Simulation summary

1. unsupported (011) nanosheet comprising 8 cationic layers of orthorhombic Pca21-Hf0.5Zr0.5O2, P ∥ c, alternating Hf/Zr planes, 3 HCl(ads)/37 Å² on each face: r2SCAN on r2SCAN+rVV10 geometries (remark: not checked against measurements; it may have no barrier to the lower form; some molecules are loosely bound and turn easily; sensitive to the arrangement of H; only metastable) vacuum level at the polarization's positive face minus that at its negative face -0.62 eV